copper oxide Cu₂O [Pn-3m, no. 224], zinc-vacancy pair (Zn_Cu–V_O), lowest-energy configuration for each charge state
functional: DD-r²SCAN
remark: not checked against measurements
V_rel (q = 0): -15.1 Å³

wurtzite GaN, iron-beryllium pair (Fe_Ga–Beᵢ), lowest-energy configuration for each charge state
functional: DD-r²SCAN
remark: not checked against measurements
defect relaxation volume in charge state +2 at EF = E_VBM: 7.9 Å³
ΔV_rel (q = +2, EF = EC): 20.0 Å³
strain derivative of the defect formation energy, dE_f/dε, for biaxial tension in the (001) plane, q = +2, EF at the VBM: -166 meV/%
lowest slope of formation energy vs. tensile strain among defect orientations, uniaxial stress along [100], charge +2, Fermi level at the valence band maximum: -61 meV/%
formation energy change per unit tensile strain under [100] uniaxial stress, highest value over orientations, q = +2, EF at the valence band maximum: -47 meV/%

m-HfO₂, indium-indium pair (In_Hf–In_Hf), lowest-energy configuration for each charge state
functional: r²SCAN
remark: not checked against measurements
V_rel (q = 0): 6.5 Å³
slope of the defect formation energy versus biaxial strain in the (001) plane (tensile positive) for charge state 0: -120 meV/%
strain derivative of the defect formation energy under uniaxial tension along [100], charge state 0: -59 meV/%

hexagonal La₂O₃ [P-3m1, no. 164], zirconium-oxygen pair (Zr_La–Oᵢ), lowest-energy configuration for each charge state
functional: HSE06
remark: not checked against measurements
defect relaxation volume in charge state +2 at EF = E_VBM: 6.9 Å³
ΔV_rel (q = +2, EF = EC): 8.6 Å³

zircon-type HfSiO₄, titanium-hydrogen pair (Ti_Hf–Hᵢ), lowest-energy configuration for each charge state
functional: HSE06
remark: the pair may not be bound; not checked against measurements
defect relaxation volume in charge state -2 at EF = E_VBM: 2.8 Å³
ΔV_rel (q = -2, EF = EC): -5.1 Å³

beta-Ga2O3 [C2/m], Fe on Ga's site next to Si on Ga's site, in its lowest form at each charge
functional: HSE06
remark: not checked against measurements
V_rel (q = 0): 0.2 Å³

hafnium zirconium oxide HfZrO₄ [Pc, no. 7], carbon-tantalum pair (C_O–Ta_Hf), alloy with ordered site occupancies, energetically preferred defect structure taken separately for each charge
functional: r²SCAN
remark: not checked against measurements
defect relaxation volume in charge state -1 at EF = E_VBM: 3.3 Å³
ΔV_rel (q = -1, EF = EC): 1.2 Å³
strain derivative of the defect formation energy, dE_f/dε, for biaxial tension in the (001) plane, q = -1, EF at the VBM: -34 meV/%
linear coefficient of E_f(ε) for uniaxial stress in the [100] direction, ε > 0 in tension, charge state -1, εF at the VBM: 7 meV/%

C [Fd-3m], Be on C's site next to Ge on C's site, in its lowest form at each charge
functional: r²SCAN
remark: the pair may not be bound
defect relaxation volume in charge state -2 at EF = E_VBM: 14.5 Å³
ΔV_rel (q = -2, EF = EC): 12.9 Å³
strain derivative of the defect formation energy, dE_f/dε, for biaxial tension in the (001) plane, q = -2, EF at the VBM: -729 meV/%
lowest slope of formation energy vs. tensile strain among defect orientations, uniaxial stress along [110], charge -2, Fermi level at the valence band maximum: -372 meV/%
formation energy change per unit tensile strain under [110] uniaxial stress, highest value over orientations, q = -2, EF at the valence band maximum: -347 meV/%

4H-SiC, boron-beryllium pair (B_C–Be_Si), lowest-energy configuration for each charge state
functional: HSE06
remark: the pair may not be bound; not checked against measurements
defect relaxation volume in charge state -3 at EF = E_VBM: 4.8 Å³
ΔV_rel (q = -3, EF = EC): 3.7 Å³
strain derivative of the defect formation energy, dE_f/dε, for biaxial tension in the (001) plane, q = -3, EF at the VBM: -33 meV/%
lowest slope of formation energy vs. tensile strain among defect orientations, uniaxial stress along [100], charge -3, Fermi level at the valence band maximum: -15 meV/%
formation energy change per unit tensile strain under [100] uniaxial stress, highest value over orientations, q = -3, EF at the valence band maximum: -13 meV/%

bixbyite Sc₂O₃, magnesium-magnesium pair (Mg_Sc–Mg_Sc), lowest-energy configuration for each charge state
functional: HSE06
remark: not checked against measurements
V_rel (q = 0): -1.9 Å³
lowest (most negative or least positive) strain derivative of the formation energy among defect orientations, (001) biaxial tension, q = 0: -33 meV/%
maximum dE_f/dε over defect orientations for biaxial tensile strain in the (001) plane, charge state 0: 127 meV/%
strain sensitivity of the defect formation energy under [110] uniaxial tensile stress, signed minimum over orientations (q = 0): -19 meV/%
rate of change of the formation energy with uniaxial-stress tensile strain along [110], q = 0, highest value over orientations: 97 meV/%

alpha-Al₂O₃ [R-3c, no. 167], silver in an interstitial position (Agᵢ), lowest-energy configuration for each charge state
functional: DD-r²SCAN
remark: the same atoms are lower as another defect; not checked against measurements
defect relaxation volume in charge state +3 at EF = E_VBM: 20.1 Å³
ΔV_rel (q = +3, EF = EC): 44.2 Å³

zinc-blende InP [F-43m, no. 216], technetium on the indium site (Tc_In), lowest-energy configuration for each charge state
functional: r²SCAN
defect relaxation volume in charge state +2 at EF = E_VBM: -7.7 Å³
ΔV_rel (q = +2, EF = EC): 19.7 Å³
strain derivative of the defect formation energy, dE_f/dε, for biaxial tension in the (001) plane, q = +2, EF at the VBM: 30 meV/%
linear coefficient of E_f(ε) for uniaxial stress in the [110] direction, ε > 0 in tension, charge state +2, εF at the VBM: 15 meV/%

wurtzite BeO, chromium in an interstitial position (Crᵢ), in the most stable geometry along its diffusion pathway
functional: PBEsol
remark: not checked against measurements
V_rel (q = 0): 20.4 Å³

B4 ZnO, sulfur-vacancy pair (S_O–V_Zn), lowest-energy configuration for each charge state
functional: HSE06
remark: not checked against measurements
defect relaxation volume in charge state -2 at EF = E_VBM: 7.9 Å³
ΔV_rel (q = -2, EF = EC): 2.7 Å³
strain derivative of the defect formation energy, dE_f/dε, for biaxial tension in the (001) plane, q = -2, EF at the VBM: -75 meV/%
lowest slope of formation energy vs. tensile strain among defect orientations, uniaxial stress along [100], charge -2, Fermi level at the valence band maximum: -24 meV/%
formation energy change per unit tensile strain under [100] uniaxial stress, highest value over orientations, q = -2, EF at the valence band maximum: -20 meV/%

tetragonal rutile SnO₂, antimony on the tin site (Sb_Sn), lowest-energy configuration for each charge state
functional: DD-r²SCAN
remark: not checked against measurements
defect relaxation volume in charge state +1 at EF = E_VBM: -2.9 Å³
ΔV_rel (q = +1, EF = EC): 5.7 Å³
strain derivative of the defect formation energy, dE_f/dε, for biaxial tension in the (001) plane, q = +1, EF at the VBM: 52 meV/%
linear coefficient of E_f(ε) for uniaxial stress in the [100] direction, ε > 0 in tension, charge state +1, εF at the VBM: 10 meV/%

tantalum nitride TaN [P-6m2, no. 187], Arᵢ diffusion, highest transition state on the 3D diffusion pathway, Ar neighbors N ×3 and Ta ×4, host N moved off-lattice, with Ar dislodging one N and taking its place in the equilibrium geometry
functional: r²SCAN
remark: rough, from a coarse k-mesh
trace of the relaxation volume tensor: 21.4 Å³

alpha-quartz SiO₂, hafnium-oxygen pair (Hf_Si–Oᵢ), lowest-energy configuration for each charge state
functional: HSE06
remark: depends on the cell's size; not checked against measurements
defect relaxation volume in charge state -2 at EF = E_VBM: 47.1 Å³
ΔV_rel (q = -2, EF = EC): 13.4 Å³
strain derivative of the defect formation energy, dE_f/dε, for biaxial tension in the (001) plane, q = -2, EF at the VBM: -247 meV/%
lowest slope of formation energy vs. tensile strain among defect orientations, uniaxial stress along [100], charge -2, Fermi level at the valence band maximum: -141 meV/%
formation energy change per unit tensile strain under [100] uniaxial stress, highest value over orientations, q = -2, EF at the valence band maximum: -99 meV/%

zinc-blende GaAs [F-43m, no. 216], niobium on the gallium site (Nb_Ga), lowest-energy configuration for each charge state
functional: HSE06
V_rel (q = 0): 8.2 Å³
slope of the defect formation energy versus biaxial strain in the (001) plane (tensile positive) for charge state 0: -42 meV/%
strain derivative of the defect formation energy under uniaxial tension along [110], charge state 0: -21 meV/%

ferrite (Fe), scandium on a lattice site (Sc_Fe)
functional: RPBE
remark: this method missed its lab check
trace of the relaxation volume tensor: 8.2 Å³
dE_f/dε for biaxial strain in the (110) plane, tension positive: -101 meV/%
slope of defect formation energy vs. axial tensile strain, uniaxial stress in the [100] direction: -27 meV/%

W [Pm-3n, no. 223], iodine in an interstitial position (Iᵢ), lowest-energy site, I coordinated by 9 W, host W pushed off lattice sites
functional: r²SCAN
remark: rough, from a coarse k-mesh
trace of the relaxation volume tensor: 28.5 Å³

CuAu-I ordered GaInAs₂ [P-4m2, no. 115], hafnium on the gallium site (Hf_Ga), alloy with ordered site occupancies, energetically preferred defect structure taken separately for each charge
functional: HSE06
remark: not checked against measurements
defect relaxation volume in charge state +1 at EF = E_VBM: 13.0 Å³
ΔV_rel (q = +1, EF = EC): 29.7 Å³
strain derivative of the defect formation energy, dE_f/dε, for biaxial tension in the (001) plane, q = +1, EF at the VBM: -107 meV/%
sensitivity of the formation energy to tensile strain along [100] of the tetragonal unit cell with transverse directions stress-free, charge state +1, EF = VBM: -52 meV/%

Nb [Im-3m], Ti on Nb's site next to a vacancy of Nb, in the lowest form on its migration path
functional: RPBE
remark: a rival form or path lies close; the same calculation in PBEsol missed its lab check
trace of the relaxation volume tensor: -8.6 Å³

α-Ge, gallium-nitrogen pair (Ga_Ge–N_Ge), lowest-energy configuration for each charge state
functional: HSE06
defect relaxation volume in charge state -1 at EF = E_VBM: -22.5 Å³
ΔV_rel (q = -1, EF = EC): -30.7 Å³
strain derivative of the defect formation energy, dE_f/dε, for biaxial tension in the (001) plane, q = -1, EF at the VBM: 132 meV/%
lowest slope of formation energy vs. tensile strain among defect orientations, uniaxial stress along [110], charge -1, Fermi level at the valence band maximum: 57 meV/%
formation energy change per unit tensile strain under [110] uniaxial stress, highest value over orientations, q = -1, EF at the valence band maximum: 73 meV/%

cubic Y₂O₃ [Ia-3, no. 206], cobalt in an interstitial position (Coᵢ), in the most stable geometry along its diffusion pathway
functional: r²SCAN
remark: not checked against measurements
defect relaxation volume in charge state +1 at EF = E_VBM: 4.3 Å³
ΔV_rel (q = +1, EF = EC): 8.6 Å³